Calculations on an O atom (neighbours Zn at 1.85 Å (which has 3 O), In at 2.10 Å (4 O), Ga at 2.14 Å (5 O), In at 2.19 Å (6 O); 2.54 Å from the defect) at an O vacancy with one H 2.8 Å away (charge 0; as H on metal; the missing O was bonded to 1 Ga and 3 Zn; the metals nearest to the vacant site are Zn at 1.9 Å, In at 2.2 Å, Zn at 2.6 Å, Zn at 2.7 Å and Zn at 3.1 Å) in a-InGaZnO4 (cooling rate 3 K/ps) with LAK on r2SCAN geometries (remark: a learned potential made the glass; it may ionize in a larger cell; this form is never the stable one in HSE06) yield a net s spin on the atom (in its PAW sphere) of 0.005 electrons and a net p spin on the atom (in its PAW sphere) of 0.045 electrons.